{"formula": "Ge1 In2 Sn1 Te4", "sg": "P-1", "case": "atomic ordering with P2/m symmetry", "xc": "MACE-MPA-0 (machine-learned potential)", "volume [Å³ per atom]": 30.5}
{"formula": "Pt2 Se3 Te3 Ti1", "sg": "P31m", "case": "(0001) biaxial strain, ε = -1.2%", "xc": "r2SCAN+D3(BJ)", "volume [Å³ per atom]": 24.7}
{"formula": "YPd5Al4", "sg": "P4/mmm", "case": "+1.5% uniaxial strain along [100]", "xc": "HISS", "volume [Å³ per atom]": 15.4}
{"formula": "Co1 Fe1 Si1", "sg": "Pnma", "case": "(010) biaxial strain, ε = -1.2%", "xc": "HSE", "theoretical band gap [eV]": 0.00}